HSE predicts that Fe substituting for Pt (site 5 of 5) in Pt5Se9Te (space group P1) (1 in 10) has an average DOS within approximately ±0.4 eV of the Fermi level of 0.117 states/eV per atom, a spin polarization P close to the Fermi level of -0.75 %, a total spin magnetic moment of the cell of 0.943 μ_B and a largest local spin magnetic moment μ_spin of 1.496 μ_B.
GGA-PBEsol gives Mn substituting for Cu in Ba2MgCu2 (space group P4/mbm) (25% Mn) an average DOS within approximately ±0.4 eV of the Fermi level of 0.854 states/eV per atom, a spin polarization P close to the Fermi level of -21.76 %, a total spin magnetic moment of the cell of 3.611 μ_B and a largest local spin magnetic moment μ_spin of 3.809 μ_B.
rVV10 gives As substituting for S (AsS) (site 2 of 3) in NbW2S3Te3 (space group Cm) (on 1 of 9 sublattice sites) an average DOS within approximately ±0.4 eV of the Fermi level of 0.364 states/eV per atom.
r²SCAN predicts that Ga substituting for Al (GaAl) in full-Heusler ScAu2Al (on 1 of 8 sublattice sites) has an average DOS within approximately ±0.4 eV of the Fermi level of 0.391 states/eV per atom.
r²SCAN gives neutral antisite Pt on the Co sublattice (PtCo) (next to 6 Co, 4 Cu and 2 Pt) in Co3PtCu4 (space group P2/m) (periodic cell with 32 atoms) an average DOS within approximately ±0.4 eV of the Fermi level of 0.641 states/eV per atom, a spin polarization P close to the Fermi level of -55.32 %, a total spin magnetic moment of the cell of 22.19 μ_B and a largest local spin magnetic moment μ_spin of 2.038 μ_B.
r²SCAN gives a neutral Al-site vacancy (VAl) (4-fold site) in IrAl6Si2 (space group P31m) (periodic cell with 27 atoms) an average DOS within approximately ±0.4 eV of the Fermi level of 0.278 states/eV per atom.
MS0 predicts that As substituting for N (AsN) (6-fold site) in SrHf3N4 (space group P6_3/mmc) (on 1 of 24 sublattice sites) has an average DOS within approximately ±0.4 eV of the Fermi level of 0.221 states/eV per atom.
HSE gives Sr2Zn4AlSn3 (space group P-4m2) an average DOS within approximately ±0.4 eV of the Fermi level of 0.188 states/eV per atom.
r²SCAN predicts that Mo substituting for vanadium (Mo_V) in VCr3 (space group P4/mmm) (on 1 of 8 sublattice sites) has an average DOS within approximately ±0.4 eV of the Fermi level of 0.569 states/eV per atom.
vdW-DF-cx predicts that Fe3AlSi2 (space group P4/mmm) has an average DOS within approximately ±0.4 eV of the Fermi level of 0.622 states/eV per atom.
TASK predicts that Pb substituting for Bi (PbBi) in Pd6ZnBi (space group P4/mmm) (on 1 of 4 sublattice sites) has an average DOS within approximately ±0.4 eV of the Fermi level of 0.647 states/eV per atom.
r²SCAN gives La5Pb3Sb (space group P6_3/mcm) an average DOS within approximately ±0.4 eV of the Fermi level of 0.667 states/eV per atom.